First-principles data

crystal & case & theory & remark & result \\
\hline
O vacancy with added NH near the a-Al$_2$O$_3$/a-In$_3$GaZn$_2$O$_8$ interface & 0.4 angstroms inside the Al$_2$O$_3$ (amorphous) from interface 1 & HSE06 hybrid DFT & one site in one model; a lower structure may be missing; not checked against measurements & binding energy (positive if bound) relative to a free NH radical (Fermi level at the VBM of amorphous In3GaZn2O8) -1.79 eV; binding energy (positive if bound) relative to a free NH radical (Fermi level at mid-gap of amorphous In3GaZn2O8) 0.48 eV; binding energy (positive if bound) relative to a free NH radical (Fermi level at the CBM of amorphous In3GaZn2O8) 2.74 eV \\
O vacancy with added NH near the a-Al$_2$O$_3$/a-InGa$_3$Zn$_2$O$_8$ interface & 0.3 angstroms inside the InGa$_3$Zn$_2$O$_8$ (amorphous) from interface 1 & HSE06 hybrid DFT & one site in one model; the passivant doesn't stay bonded at the defect; not checked against measurements & binding energy (positive if bound) relative to a free NH radical (charge +1 before and after) 3.31 eV \\
O vacancy with added NH near the a-Al$_2$O$_3$/a-InGaZnO$_4$ interface & 0.4 angstroms inside the Al$_2$O$_3$ (amorphous) from interface 2 & HISS & one site in one model; includes a wider rearrangement of the stack; an unsure charge correction; a lower structure may be missing; the passivant doesn't stay bonded at the defect; not checked against measurements & binding energy (positive if bound) relative to a free NH radical (charge +2 before and after) 1.59 eV; binding energy (positive if bound) relative to a free NH radical (Fermi level at the VBM of amorphous InGaZnO4) 6.67 eV; binding energy (positive if bound) relative to a free NH radical (Fermi level at mid-gap of amorphous InGaZnO4) 3.12 eV \\
vacant O site with NH introduced, located close to where amorphous SiO$_2$ meets amorphous InGaZnO$_4$ in model 2 & 0.5 angstroms inside the InGaZnO$_4$ (amorphous) from interface 2 & r2SCAN meta-GGA & one site in one model; not checked against measurements & binding energy (positive if bound) relative to a free NH radical (charge 0 before and after) 5.95 eV \\
O vacancy with added NH near the a-HfO$_2$/a-In$_2$O$_3$ interface & 6.5 angstroms inside the In$_2$O$_3$ (amorphous) from interface 1 & HSE06 hybrid DFT & one site in one model; not checked against measurements & binding energy (positive if bound) relative to a free NH radical (charge 0 before and after) 4.67 eV \\
O vacancy with added NH near the interface of amorphous Al2O3 on bixbyite In2O3(001) & 0.0 Å from interface 1, on the bixbyite In$_2$O$_3$ side & HISS & one site in one model; not checked against measurements & binding energy (positive if bound) relative to a free NH radical (charge +2 before and after) 2.26 eV; binding energy (positive if bound) relative to a free NH radical (charge +1 before and after) 4.22 eV; binding energy (positive if bound) relative to a free NH radical (charge 0 before and after) 5.48 eV; binding energy (positive if bound) relative to a free NH radical (Fermi level at the VBM of bixbyite In2O3) 2.26 eV; binding energy (positive if bound) relative to a free NH radical (Fermi level at mid-gap of bixbyite In2O3) 3.19 eV; binding energy (positive if bound) relative to a free NH radical (Fermi level at the CBM of bixbyite In2O3) 5.48 eV \\
O vacancy with added NH near the a-HfO$_2$/a-In$_3$GaZn$_2$O$_8$ interface & 0.5 angstroms inside the In$_3$GaZn$_2$O$_8$ (amorphous) from interface 1 & r2SCAN meta-GGA & one site in one model; the passivant doesn't stay bonded at the defect; not checked against measurements & binding energy (positive if bound) relative to a free NH radical (charge +1 before and after) 3.87 eV \\